{"compound": "aqueous conversion of [Ge(C6H4O2)(OH)2(H2O)] (trigonal bipyramidal, singlet, ligand bound by 2 phenolic O) to [Ge(C6H5O2)(OH)3] (tetrahedral, singlet, ligand bound by 1 phenolic O, protonated at phenolic O)", "system": "balanced by liquid water; ligand, in any protonation state: catecholate", "method": "ωB97M-V/SMD//B3LYP-D4 with no outer waters", "remark": "not checked against measurements", "standard Gibbs energy change at 25 °C [kJ/mol]": 7.3}
{"compound": "aqueous conversion of [CeF4(H2O)4] (dodecahedral, singlet) to [CeF4(H2O)3] (pentagonal bipyramidal, singlet)", "system": "H₂O(l) used to balance the equation", "method": "PBE0-D3(BJ)/SMD//B3LYP-D4 with no outer waters", "remark": "not checked against measurements", "standard Gibbs energy change at 25 °C [kJ/mol]": -10.4}
{"compound": "aqueous conversion of [MoF2(OH)3(H2O)]⁻ (distorted octahedral, triplet) to [MoF2(OH)3]⁻ (trigonal bipyramidal, triplet)", "system": "H₂O(l) used to balance the equation", "method": "r2SCAN-D4/SMD//B3LYP-D4 with no outer waters", "remark": "not checked against measurements", "standard Gibbs energy change at 25 °C [kJ/mol]": -9.7}
{"compound": "aqueous conversion of [Co(C6H5O7)(OH)(H2O)2]²⁻ (distorted octahedral, quartet, ligand bound by 1 alcohol OH and 2 carboxyl O, protonated at coordinated alcohol O) to [Co(C6H5O7)(OH)]²⁻ (tetrahedral, quartet, ligand bound by 1 alcohol OH and 2 carboxyl O, protonated at coordinated alcohol O)", "system": "balanced by liquid water; ligand, in any protonation state: citrate", "method": "PBE0-D3(BJ)/SMD//B3LYP-D4 with no outer waters", "remark": "not checked against measurements", "standard Gibbs energy change at 25 °C [kJ/mol]": -1.0}
{"compound": "aqueous conversion of [TaF2(OH)4]⁻ (octahedral, singlet) to [TaOF2(OH)2(H2O)]⁻ (octahedral, singlet)", "system": "H₂O(l) used to balance the equation", "method": "ωB97M-V/SMD//B3LYP-D4 with no outer waters", "remark": "not checked against measurements", "standard Gibbs energy change at 25 °C [kJ/mol]": -0.2}
{"compound": "the aqueous conversion of [Ru(C6H15NO3)(H2O)3]³⁺ (octahedral, doublet, ligand bound by 2 alcohol OH and 1 amine N, protonated at alcohol O and coordinated alcohol O ×2) to [Ru(C6H16NO3)(OH)(H2O)4]³⁺ (octahedral, doublet, ligand bound by 1 alcohol OH, protonated at alcohol O ×2, amine N and coordinated alcohol O)", "system": "balanced by liquid water; ligand, in any protonation state: triethanolamine", "method": "ωB97M-V/SMD//B3LYP-D4 with no outer waters", "remark": "not checked against measurements", "standard Gibbs energy change at 25 °C [kJ/mol]": 37.4}
{"compound": "aqueous conversion of [In(C2H7NO)(OH)(H2O)3]²⁺ (distorted octahedral, singlet, ligand bound by 1 alcohol OH and 1 amine N, protonated at coordinated alcohol O) to [In(C2H8NO)(OH)2(H2O)3]²⁺ (octahedral, singlet, ligand bound by 1 alcohol OH, protonated at amine N and coordinated alcohol O)", "system": "balanced by liquid water; ligand, in any protonation state: ethanolamine", "method": "PBE0-D3(BJ)/SMD//B3LYP-D4 with no outer waters", "remark": "not checked against measurements", "standard Gibbs energy change at 25 °C [kJ/mol]": 8.2}
{"compound": "aqueous conversion of [Pb(C4H4O6)(H2O)2] (square pyramidal, singlet, ligand bound by 1 alcohol OH and 2 carboxyl O, protonated at alcohol O and coordinated alcohol O) to [Pb(C4H4O6)(H2O)4] (square pyramidal, singlet, ligand bound by 1 carboxyl O, protonated at alcohol O ×2)", "system": "balanced by liquid water; ligand, in any protonation state: L-tartrate", "method": "ωB97M-V/SMD//B3LYP-D4 with 12 explicit outer waters and a learned potential's vibrations", "remark": "not checked against measurements; unsure by about 10 kJ/mol", "standard Gibbs energy change at 25 °C [kJ/mol]": 20.0}
{"compound": "aqueous conversion of [TiOCl2(H2O)3] (distorted octahedral, singlet) to [TiOCl2(H2O)2] (square pyramidal, singlet)", "system": "H₂O(l) used to balance the equation", "method": "PBE0-D3(BJ)/SMD//B3LYP-D4 with no outer waters", "remark": "not checked against measurements; a structure keeps a stray imaginary mode", "standard Gibbs energy change at 25 °C [kJ/mol]": 0.3}
{"compound": "aqueous conversion of [Al(HSO3)(OH)(H2O)4]⁺ (octahedral, singlet, ligand bound by 1 O, protonated at O) to [Al(SO3)(H2O)5]⁺ (octahedral, singlet, ligand bound by 1 O)", "system": "balanced by liquid water; ligand, in any protonation state: sulfite", "method": "PBE0-D3(BJ)/SMD//B3LYP-D4 with no outer waters", "remark": "not checked against measurements", "standard Gibbs energy change at 25 °C [kJ/mol]": -1.0}
{"compound": "aqueous conversion of [Si(C4H4O5)(OH)2(H2O)] (trigonal bipyramidal, singlet, ligand bound by 1 alcohol O and 1 carboxyl O, protonated at carboxyl O) to [Si(C4H4O5)(OH)2] (tetrahedral, singlet, ligand bound by 1 alcohol O and 1 carboxyl O, protonated at carboxyl O)", "system": "balanced by liquid water; ligand, in any protonation state: L-malate", "method": "r2SCAN-D4/SMD//B3LYP-D4 with no outer waters", "remark": "not checked against measurements", "standard Gibbs energy change at 25 °C [kJ/mol]": -2.4}
{"compound": "aqueous conversion of [AsO2(HO2)2]⁻ (distorted tetrahedral, singlet, ligand bound by 2 O, protonated at O ×2) to [As(HO2)2(OH)4]⁻ (octahedral, singlet, ligand bound by 2 O, protonated at O ×2)", "system": "balanced by liquid water; ligand, in any protonation state: peroxide", "method": "r2SCAN-D4/SMD//B3LYP-D4 with no outer waters", "remark": "not checked against measurements", "standard Gibbs energy change at 25 °C [kJ/mol]": -2.3}
{"compound": "the aqueous conversion of [Zr(C2H3O2)(OH)3(H2O)2] (octahedral, singlet, ligand bound by 1 carboxyl O) to [Zr(C2H3O2)(OH)3(H2O)3] (capped octahedral, singlet, ligand bound by 1 carboxyl O)", "system": "balanced by liquid water; ligand, in any protonation state: acetate", "method": "ωB97M-V/SMD//B3LYP-D4 with 12 explicit outer waters and a learned potential's vibrations", "remark": "not checked against measurements; unsure by about 10 kJ/mol", "standard Gibbs energy change at 25 °C [kJ/mol]": 11.0}
{"compound": "aqueous conversion of [Zr(NH2O)(OH)(H2O)5]²⁺ (distorted dodecahedral, singlet, ligand bound by 1 O on N and 1 amine N) to [Zr(NH2OH)(OH)2(H2O)4]²⁺ (pentagonal bipyramidal, singlet, ligand bound by 1 O on N, protonated at amine N)", "system": "balanced by liquid water; ligand, in any protonation state: hydroxylamine", "method": "PBE0-D3(BJ)/SMD//B3LYP-D4 with no outer waters", "remark": "not checked against measurements", "standard Gibbs energy change at 25 °C [kJ/mol]": 3.0}
{"compound": "the aqueous conversion of [In(CH3N5)(OH)(H2O)4]²⁺ (octahedral, singlet, ligand bound by 1 ring N, protonated at ring N) to [In(CH3N5)(OH)(H2O)5]²⁺ (pentagonal bipyramidal, singlet, ligand bound by 1 ring N, protonated at ring N)", "system": "balanced by liquid water; ligand, in any protonation state: 5-aminotetrazolate", "method": "LC-ωPBE-D3(BJ)/SMD//B3LYP-D4 with no outer waters", "remark": "not checked against measurements", "standard Gibbs energy change at 25 °C [kJ/mol]": 29.3}
{"compound": "aqueous conversion of [Fe(HP2O7)(OH)(H2O)3]⁻ (octahedral, sextet, ligand bound by 2 phosphoryl O, protonated at phosphoryl O) to [Fe(H2P2O7)(OH)2(H2O)2]⁻ (octahedral, sextet, ligand bound by 2 phosphoryl O, protonated at phosphoryl O ×2)", "system": "balanced by liquid water; ligand, in any protonation state: pyrophosphate", "method": "PBE0-D3(BJ)/SMD//B3LYP-D4 with no outer waters", "remark": "not checked against measurements", "standard Gibbs energy change at 25 °C [kJ/mol]": 4.9}
{"compound": "aqueous conversion of [Cu(C2H3N3)(OH)] (linear, singlet, ligand bound by 1 ring N, protonated at ring N) to [Cu(C2H2N3)(H2O)] (linear, singlet, ligand bound by 1 ring N)", "system": "balanced by liquid water; ligand, in any protonation state: 1,2,4-triazole", "method": "ωB97M-V/SMD//B3LYP-D4 with no outer waters", "remark": "not checked against measurements", "standard Gibbs energy change at 25 °C [kJ/mol]": -3.1}
{"compound": "the aqueous conversion of [WO2(HPO4)(OH)(H2O)2]⁻ (distorted octahedral, singlet, ligand bound by 1 phosphoryl O, protonated at phosphoryl O) to [WO2(HPO4)(OH)]⁻ (trigonal bipyramidal, singlet, ligand bound by 2 phosphoryl O, protonated at phosphoryl O)", "system": "balanced by liquid water; ligand, in any protonation state: phosphate", "method": "LC-ωPBE-D3(BJ)/SMD//B3LYP-D4 with no outer waters", "remark": "not checked against measurements", "standard Gibbs energy change at 25 °C [kJ/mol]": -10.3}
{"compound": "aqueous conversion of [ZrCl2(H2O)6]²⁺ (dodecahedral, singlet) to [ZrCl2(H2O)5]²⁺ (pentagonal bipyramidal, singlet)", "system": "H₂O(l) used to balance the equation", "method": "PBE0-D3(BJ)/SMD//B3LYP-D4 with no outer waters", "remark": "not checked against measurements", "standard Gibbs energy change at 25 °C [kJ/mol]": -2.8}
{"compound": "aqueous conversion of [In(OH)(H2O)5]²⁺ (octahedral, singlet) to [In(OH)(H2O)6]²⁺ (pentagonal bipyramidal, singlet)", "system": "H₂O(l) used to balance the equation", "method": "PBE0-D3(BJ)/SMD//B3LYP-D4 with no outer waters", "remark": "not checked against measurements", "standard Gibbs energy change at 25 °C [kJ/mol]": 20.2}
{"compound": "aqueous conversion of [Ni(NH3)3(OH)(H2O)2]⁺ (octahedral, triplet) to [Ni(NH3)3(OH)]⁺ (square planar, singlet)", "system": "H₂O(l) used to balance the equation", "method": "ωB97M-V/SMD//B3LYP-D4 with no outer waters", "remark": "not checked against measurements", "standard Gibbs energy change at 25 °C [kJ/mol]": 24.3}
{"compound": "the aqueous conversion of [Mn(OH)3(H2O)3] (octahedral, quintet) to [Mn(OH)3(H2O)2] (square pyramidal, quintet)", "system": "balanced by liquid water", "method": "ωB97M-V/SMD//B3LYP-D4 with 12 explicit outer waters and a learned potential's vibrations", "remark": "not checked against measurements; unsure by about 10 kJ/mol", "standard Gibbs energy change at 25 °C [kJ/mol]": 1.0}
{"compound": "aqueous conversion of [Cd(C2H3O2)(H2O)6]⁺ (pentagonal bipyramidal, singlet, ligand bound by 1 carboxyl O) to [Cd(C2H3O2)(H2O)5]⁺ (octahedral, singlet, ligand bound by 1 carboxyl O)", "system": "balanced by liquid water; ligand, in any protonation state: acetate", "method": "PBE0-D3(BJ)/SMD//B3LYP-D4 with no outer waters", "remark": "not checked against measurements", "standard Gibbs energy change at 25 °C [kJ/mol]": -16.1}
{"compound": "aqueous conversion of [Fe(C3H6NO3)(H2O)4]²⁺ (octahedral, sextet, ligand bound by 1 alcohol O and 1 carboxyl O, protonated at amine N) to [Fe(C3H7NO3)(OH)(H2O)4]²⁺ (octahedral, sextet, ligand bound by 1 carboxyl O, protonated at alcohol O and amine N)", "system": "balanced by liquid water; ligand, in any protonation state: L-serinate", "method": "PBE0-D3(BJ)/SMD//B3LYP-D4 with no outer waters", "remark": "not checked against measurements", "standard Gibbs energy change at 25 °C [kJ/mol]": 11.9}